crystal; symmetry; case; method; remark; result
ordered Cd0.5Zn0.5Si0.5Ge0.5As2; I-4, no. 82; -; SCAN; doubtful: it includes the strain energy of another functional's geometry; enthalpy of mixing ΔH_mix from the I-4 end members CdZnSi2As4 and CdZnGe2As4 2.237 meV atom⁻¹
MgPt5P; P4/mmm, no. 123; -; rVV10; -; electronic DOS in a window of about ±0.4 eV centered on the Fermi energy 0.415 states/eV per atom
Pt4NiCuAl9; P1, no. 1; neutral V_Al center (site 5 of 9), 45-atom cell, chemical potentials of the pure elements; PET-OMat-S (machine-learned potential); -; formation enthalpy 2.29 eV
LaY4Se5; R-3m, no. 166; neutral N_i center, supercell size: 30 atoms; HSE06 hybrid DFT; -; electronic DOS in a window of about ±0.4 eV centered on the Fermi energy 0.374 states/eV per atom